Calculated properties

When a surface F atom (bonded to 2 Hf; 0.5 Å below the adsorbate-free surface's top heavy atom) beside intact adsorbed SiMe3(NMe2) on surface-fluorinated ($\bar{1}$11)-oriented monoclinic HfO$_2$ (fluorine areal density 18.3 nm⁻²) (surface concentration Γ = 0.76 nm⁻²) is calculated with PBEsol ΔSCF on r2SCAN+rVV10 geometries (remark: its lab check passed, but had no case like this; the surface is metastable, as it has a lower form; a bond of the surface opens), the F 1s core-electron binding energy (CEBE) from the adsorbate-free substrate's vacuum level on a scale anchored to one measured line is 691.77 eV.
We ran r2SCAN ΔSCF on r2SCAN+rVV10 geometries on an F atom (in ClF, which has no bond to the surface; bonded to Cl; accepting an H bond from N) of reacted ClF3 (split into ClF2 (with no bond to the surface) and F (on N)) on (0001) surface of β-Si$_3$N$_4$ with NH$_2$ and NH coverages of 6.0 and 6.0 nm⁻² (surface concentration Γ = 0.67 nm⁻²) (remark: its lab check passed, but had no case like this; other products may be lower; less sure, as electrons probably drifted into a level that the hole pulls down) and found that its F 1s core-electron binding energy (CEBE) from the adsorbate-free substrate's vacuum level on a scale anchored to one measured line is 688.48 eV.
When a surface F atom (bonded to Si, and to Zr of the adsorbate; level with the adsorbate-free surface's top heavy atom; one of 2 alike) beside reacted ZrCl4 (split into Cl3FZr (with F from the slab, on F) and Cl (on Si)) on Si(100)-(2×1):F with F–Si–Si–F dimers (surface concentration Γ = 0.85 nm⁻²) is calculated with HSE06 ΔSCF on r2SCAN+rVV10 geometries (remark: its lab check passed, but had no case like this; other products may be lower), the F 1s core-electron binding energy (CEBE) from the adsorbate-free substrate's vacuum level on a scale anchored to one measured line is 692.06 eV.
We ran PBEsol ΔSCF on r2SCAN+rVV10 geometries on an F atom (bonded to Si of the surface; one of 2 alike) of reacted NF3 (split into FNO (with O from the slab, with no bond to the surface) and 2 × F (on Si)) on amorphous SiO2 with 4.1 OH per nm² (coverage 0.69 per nm²) (remark: its lab check passed, but had no case like this; one small patch, and a learned potential made the glass; the surface is metastable, as it has a lower form; other products may be lower) and found that its F 1s core-electron binding energy (CEBE) from the adsorbate-free substrate's vacuum level on a scale anchored to one measured line is 692.68 eV.
When a surface F atom (bonded to Al; 0.1 Å below the adsorbate-free surface's top heavy atom; one of 2 alike) beside reacted HCl (split into Cl (on Al) and H (on F)) on AlN(0001), with three F for every four top Al atoms (coverage 1.00 per nm²) is calculated with PBEsol ΔSCF on r2SCAN+rVV10 geometries (remark: its lab check passed, but had no case like this; the slab has an unscreened polarization field; the slab's own field lowers the top's lines by roughly 0.55 eV against the substrate's; other products may be lower), the F 1s core-electron binding energy (CEBE) from the adsorbate-free substrate's vacuum level on a scale anchored to one measured line is 690.44 eV.
When an F atom (in F4P; bonded to P; F-P 1.59 Å; one of 2 alike) of reacted PF5 (split into F4HOP (with OH from the slab, with no bond to the surface) and F (on Al)) on hydroxylated α-Al2O3(0001), with 15.3 bridging OH per nm² (coverage 0.73 per nm²) is calculated with HSE06 ΔSCF on r2SCAN+rVV10 geometries (remark: its lab check passed, but had no case like this; other products may be lower), the F 1s core-electron binding energy (CEBE) from the adsorbate-free substrate's vacuum level on a scale anchored to one measured line is 691.47 eV.
We ran r2SCAN ΔSCF on r2SCAN+rVV10 geometries on an F atom (bonded to W; one of 4 alike) of gaseous tetrafluorooxotungsten (WOF4) (isolated molecule) (remark: its lab check passed, but lacked some of these elements) and found that its fluorine 1s ionisation energy referred to the vacuum level and calibrated against one measured line is 693.13 eV, its F 1s core-electron binding energy shift (ΔCEBE) relative to F bound to H in an isolated HF molecule is -1.18 eV, its F 1s XPS shift due to initial-state effects, relative to H-bound F in HF vapor is 1.18 eV and its core-hole screening part of the F 1s CLS relative to F bonded to H in an isolated HF molecule is -2.36 eV.
We ran RPBE ΔSCF on r2SCAN+rVV10 geometries on an F atom (in F5W; bonded to W, and to Ru of the surface; F-W 1.97 Å, F-surface Ru 2.21 Å; one of 2 alike) of the adsorbed product of the step WF6 → WF5* + F* on pristine Ru(0001) (surface concentration Γ = 0.99 nm⁻²) (remark: its lab check passed, but had no case like this; the product may have lower forms) and found that its F 1s XPS peak position on a Fermi-referenced binding-energy scale calibrated with one measured line is 684.39 eV.